Within r2SCAN, substitutional Sb complexed with substitutional S in Ge-I (at the measured lattice, charge +1, C3v symmetry, atom: the defect's S, with 3 Ge as neighbours) is found to have a largest principal self-force constant with all other atoms frozen of 8.58 eV/Å², an on-site force constant along the intermediate principal axis (all other atoms fixed) of 8.56 eV/Å² and an on-site force constant along the softest direction (all other atoms fixed) of 3.28 eV/Å².
Within r²SCAN+rVV10, wurtzite Al0.75Sc0.25N with O on 6.25% of the anion sites and compensating vacancies on 2.08% of the cation sites ((0001) film at 0% biaxial strain, one quasi-random Al35Sc12N45O3 cell) (remark: not checked against measurements) is found to have an open-circuit LA velocity along c, vL^D of 9.36 km/s.